Computed values

SevenNet-l3i5 (machine-learned potential) gives SrAu2AgAl2 (P-3m1) an elastic constant C44 of 17.49 GPa, a Poisson's ratio (Hill average) of 0.365, a longitudinal speed of sound in a polycrystal of 3.223 km/s, a transverse speed of sound in a polycrystal of 1.485 km/s and an elastic Debye temperature of 178.9 K.
PET-OMAD-S (machine-learned potential) predicts that tetragonal ZrHf2CN2 (I4/mmm, #139) has an elastic constant C44 of 129.2 GPa, a Poisson's ratio (Hill average) of 0.230, a longitudinal speed of sound in a polycrystal of 6.325 km/s, a transverse speed of sound in a polycrystal of 3.744 km/s and an elastic Debye temperature of 542.4 K.
PET-OMAD-S (machine-learned potential) predicts that tetragonal IrRuSc2 (P4/mmm, #123) has an elastic constant C44 of 58.77 GPa, a Poisson's ratio (Hill average) of 0.306, a longitudinal speed of sound in a polycrystal of 4.942 km/s, a transverse speed of sound in a polycrystal of 2.615 km/s and an elastic Debye temperature of 345.5 K.
PET-OMAD-S (machine-learned potential) predicts that trigonal CuNiSb2 (P-3m1, #164) has an elastic constant C44 of 42.53 GPa, a Poisson's ratio (Hill average) of 0.316, a longitudinal speed of sound in a polycrystal of 4.202 km/s, a transverse speed of sound in a polycrystal of 2.182 km/s and an elastic Debye temperature of 277.9 K.
PET-OMat-S (machine-learned potential) gives Cs2HgS2 (I4/mmm) an elastic constant C44 of 2.35 GPa and a Poisson's ratio (Hill average) of 0.322.
MACE-MPA-0 (machine-learned potential) predicts that hexagonal PbFe3Sb2 (P-6m2, #187) has an elastic constant C44 of 25.66 GPa, a Poisson's ratio (Hill average) of 0.302, a longitudinal speed of sound in a polycrystal of 3.575 km/s, a transverse speed of sound in a polycrystal of 1.904 km/s and an elastic Debye temperature of 236.4 K.
PBEsol predicts that cubic Co4NiNb (F-43m, #216) has an elastic constant C44 of 100.0 GPa, a largest spin moment on one atom of 0.962 μB, a Poisson's ratio (Hill average) of 0.318, a longitudinal speed of sound in a polycrystal of 6.229 km/s, a transverse speed of sound in a polycrystal of 3.219 km/s and an elastic Debye temperature of 476.0 K.
PET-OMat-S (machine-learned potential) predicts that tetragonal Cd4SbAsBr2 (I-4, #82) has an elastic constant C44 of 8.13 GPa and a Poisson's ratio (Hill average) of 0.364.
PET-MAD-S 1.6 (machine-learned potential) predicts that trigonal InGe2Te3 (P-3m1, #164) has an elastic constant C44 of 37.61 GPa, a Poisson's ratio (Hill average) of 0.240, a longitudinal speed of sound in a polycrystal of 3.562 km/s, a transverse speed of sound in a polycrystal of 2.083 km/s and an elastic Debye temperature of 226.9 K.
PBEsol predicts that trigonal Al2Ga4Sb3P3 (P3m1, #156) has an elastic constant C44 of 28.26 GPa, a Poisson's ratio (Hill average) of 0.261, a Vickers hardness (empirical estimate) of 5.406 GPa, a longitudinal speed of sound in a polycrystal of 4.961 km/s, a transverse speed of sound in a polycrystal of 2.823 km/s and an elastic Debye temperature of 322.2 K.
SevenNet-0 (machine-learned potential) predicts that rhombohedral CdB2SiO6 (R-3, #148) has an elastic constant C44 of 37.33 GPa, a Poisson's ratio (Hill average) of 0.292, a longitudinal speed of sound in a polycrystal of 7.157 km/s, a transverse speed of sound in a polycrystal of 3.877 km/s and an elastic Debye temperature of 608.6 K.
PET-MAD-S 1.6 (machine-learned potential) predicts that tetragonal ordered Ba0.25Ca0.75Se (P4/mmm, #123) has an elastic constant C44 of 24.98 GPa, a Poisson's ratio (Hill average) of 0.233, a longitudinal speed of sound in a polycrystal of 4.655 km/s, a transverse speed of sound in a polycrystal of 2.747 km/s and an elastic Debye temperature of 294.4 K.
PET-MAD-S 1.6+D3(BJ) (machine-learned potential) gives tetragonal Ba2SeF2 (I4/mmm, #139) an elastic constant C44 of 17.61 GPa, a Poisson's ratio (Hill average) of 0.285, a longitudinal speed of sound in a polycrystal of 3.830 km/s, a transverse speed of sound in a polycrystal of 2.101 km/s and an elastic Debye temperature of 241.3 K.
MACE-MPA-0 (machine-learned potential) gives KCd2InTe4 (I-42m) an elastic constant C44 of 9.05 GPa, a highest zone-centre vibration of the computed cell of 165.3 cm⁻¹, a Poisson's ratio (Hill average) of 0.389, a longitudinal speed of sound in a polycrystal of 2.537 km/s, a transverse speed of sound in a polycrystal of 1.082 km/s and an elastic Debye temperature of 106.3 K.
WC predicts that MgHgO2 (R-3m) has an elastic constant C44 of -4.83 GPa.
PET-OMAD-S (machine-learned potential) gives tetragonal SnGa4Sb2Se (I-42m, #121) an elastic constant C44 of 32.74 GPa, a Poisson's ratio (Hill average) of 0.273, a longitudinal speed of sound in a polycrystal of 3.828 km/s, a transverse speed of sound in a polycrystal of 2.139 km/s and an elastic Debye temperature of 235.0 K.